formula	case	theory	result
single copper solute atom on a substitutional site 1.5 Å below the (100) surface of tungsten	-	rev-vdW-DF2	height h of Cu above the top atoms of the bare surface -1.59 angstrom; off-center displacement of Cu 0.19 angstrom; shortest d(Cu–W) 2.58 angstrom; Bader effective charge of Cu -0.28 e; greatest distance moved by a host atom 0.12 angstrom
single copper solute atom on a substitutional site 4.4 Å below the (111) surface of iridium	-	rev-vdW-DF2	height h of Cu above the top atoms of the bare surface -4.41 angstrom; off-center displacement of Cu 0.02 angstrom; shortest d(Cu–Ir) 2.72 angstrom; Bader effective charge of Cu 0.33 e; greatest distance moved by a host atom 0.02 angstrom
one Cu atom replacing one Si atom 4.5 Å under the Si-terminated (011) face of IrSi	axes chosen so that b < a < c	rev-vdW-DF2	height h of Cu above the top atoms of the bare surface -4.53 angstrom; off-center displacement of Cu 0.19 angstrom; shortest d(Cu–Ir) 2.51 angstrom; shortest d(Cu–Si) 2.57 angstrom; Bader effective charge of Cu 0.14 e; greatest distance moved by a host atom 0.28 angstrom
Cu-substituted RuAl(110) (one Al replaced in the terminating Al/Ru plane)	-	rev-vdW-DF2	height h of Cu above the top atoms of the bare surface 0.04 angstrom; off-center displacement of Cu 0.04 angstrom; shortest d(Cu–Ru) 2.58 angstrom; shortest d(Cu–Al) 2.95 angstrom; Bader effective charge of Cu -0.02 e; greatest distance moved by a host atom 0.06 angstrom
Cu in place of one Mo atom 4.4 Å below the Mo(110) surface	-	rev-vdW-DF2	height h of Cu above the top atoms of the bare surface -4.41 angstrom; off-center displacement of Cu 0.04 angstrom; shortest d(Cu–Mo) 2.72 angstrom; Bader effective charge of Cu -0.33 e; greatest distance moved by a host atom 0.07 angstrom
substitutional Cu at the Si site 1.6 Å below the Ni/Si-terminated NiSi(010) surface	axes chosen so that b < a < c	rev-vdW-DF2	height h of Cu above the top atoms of the bare surface -1.54 angstrom; off-center displacement of Cu 0.32 angstrom; shortest d(Cu–Si) 2.35 angstrom; shortest d(Cu–Ni) 2.37 angstrom; Bader effective charge of Cu -0.01 e; greatest distance moved by a host atom 0.65 angstrom
Si-terminated MnP-type RhSi(011) with one Si atom replaced by Cu at a depth of 1.4 Å	axes chosen so that b < a < c	rev-vdW-DF2	height h of Cu above the top atoms of the bare surface -1.46 angstrom; off-center displacement of Cu 0.08 angstrom; shortest d(Cu–Si) 2.39 angstrom; shortest d(Cu–Rh) 2.51 angstrom; Bader effective charge of Cu 0.03 e; greatest distance moved by a host atom 0.18 angstrom
Cu in place of one Pd atom 4.5 Å below the Pd(111) surface	-	rev-vdW-DF2	height h of Cu above the top atoms of the bare surface -4.53 angstrom; off-center displacement of Cu 0.02 angstrom; shortest d(Cu–Pd) 2.72 angstrom; Bader effective charge of Cu 0.28 e; greatest distance moved by a host atom 0.05 angstrom
copper incorporated substitutionally at one site in the highest atomic plane of the stepped ruthenium (10-15) surface	-	rev-vdW-DF2	height h of Cu above the top atoms of the bare surface 0.06 angstrom; off-center displacement of Cu 0.06 angstrom; shortest d(Cu–Ru) 2.58 angstrom; Bader effective charge of Cu 0.00 e; greatest distance moved by a host atom 0.05 angstrom
Cu in place of one Rh atom 3.7 Å below the Rh(100) surface	-	rev-vdW-DF2	height h of Cu above the top atoms of the bare surface -3.75 angstrom; off-center displacement of Cu 0.02 angstrom; shortest d(Cu–Rh) 2.69 angstrom; Bader effective charge of Cu 0.20 e; greatest distance moved by a host atom 0.02 angstrom
one Cu atom replacing one Si atom 4.5 Å under the Si-terminated (111) face of CoSi2	-	rev-vdW-DF2	height h of Cu above the top atoms of the bare surface -4.52 angstrom; off-center displacement of Cu 0.02 angstrom; shortest d(Cu–Co) 2.35 angstrom; shortest d(Cu–Si) 2.66 angstrom; Bader effective charge of Cu 0.05 e; greatest distance moved by a host atom 0.04 angstrom
Cu in place of one Ti atom 4.2 Å below the Al-terminated γ-TiAl(110) surface	indices of the four-atom cell	rev-vdW-DF2	height h of Cu above the top atoms of the bare surface -4.13 angstrom; off-center displacement of Cu 0.02 angstrom; shortest d(Cu–Ti) 2.76 angstrom; shortest d(Cu–Al) 2.80 angstrom; Bader effective charge of Cu -0.87 e; greatest distance moved by a host atom 0.11 angstrom